First-principles data

- Si2N2O (Cmc21), Cu on Si's site, charge +1, spin 2, about C1 symmetry: HSE06 hybrid DFT net spin magnetization summed over all Cu sites 0.88 electrons, net spin magnetization summed over all N sites 2.73 electrons, net spin magnetization summed over all O sites 0.36 electrons, net spin magnetization summed over all Si sites 0.03 electrons
- amorphous oxide with a metal composition of In:Ga:Zn = 5:1:3, O atom (bonded to 2 In and 1 Ga; 3.27 Å from the defect) at an O vacancy (charge 0; the missing O was bonded to 3 In and 1 Zn; nearest metals In at 1.7 Å, In at 1.8 Å, In at 2.7 Å, Zn at 2.7 Å and In at 3.6 Å): r2SCAN meta-GGA (remark: such values missed their lab check; a learned potential made the glass) ¹⁷O QCC (C_Q) 3.54 MHz, EFG asymmetry parameter η 0.44
- noncentrosymmetric orthorhombic Pca2₁ polymorph of ZrO2, stress-free, uniform polarization reversal through the tetragonal structure: r2SCAN meta-GGA c-axis spontaneous polarization, half the polarization change on switching 51.7 μC cm⁻²
- the gas-phase dissociation W(CO)4(N2)⁺ → W(CO)3(N2) + CO⁺: ωB97M-V//ωB97X-D3(BJ) (remark: not checked against measurements; far from the other functionals) fragmentation energy at 0 K 8.32 eV
- a-InZnO (In:Zn = 1:3), In atom (neighbours O at 2.07, 2.11, 2.11, 2.14 and 2.44 Å; nearest metal Zn at 2.93 Å; 4.7 Å from the defect) at an O vacancy (charge +1; the missing O was bonded to 2 In and 1 Zn; nearest metals Zn at 1.8 Å, In at 2.2 Å, In at 2.3 Å, Zn at 3.2 Å and Zn at 3.3 Å): LAK on r2SCAN geometries (remark: a learned potential made the glass; it may ionize in a larger cell; this form is never the stable one in HSE06) s-orbital spin population in the atom's PAW sphere 0.006 electrons, spin-up minus spin-down p occupancy of the atom's PAW sphere 0.004 electrons, on-site d spin population (PAW sphere) 0.000 electrons
- bare (111)-oriented aluminum surface, surface Al atom (bonded to 9 Al, and to W of the adsorbate; level with the adsorbate-free surface's top heavy atom; Al-Al 2.78 to 2.86 Å, Al-adsorbate W 3.11 Å) beside reacted WF6 (split into F5W (on Al) and F (on Al)), coverage 0.91 per nm²: r2SCAN on r2SCAN+rVV10 geometries (remark: other products may be lower) initial-state Bader charge of Al (no core hole) 0.01 e, final-state partial charge on Al from Bader analysis, including the charge of the core hole -1.42 e
- model 2 of the SiO2/Si(001) interface, Si atom (bonded to 4 Si at 2.32 to 2.39 Å; 2.5 Å from the defect's centre; 1.4 Å into the Si from the interface) at an O vacancy with added H (charge 0; spin moment 1 μB; 1.1 Å into the Si from the interface) in a stack: HSE06 hybrid DFT (remark: one small model of the interface; the passivant doesn't stay bonded at the defect) Si IAO charge (ground state) -0.14 e
- Ti(SH)2 → Ti(SH) + SH (gas phase): CCSD(T)//ωB97X-D3(BJ) (remark: not checked against measurements) bond dissociation energy (BDE) at 0 K 3.88 eV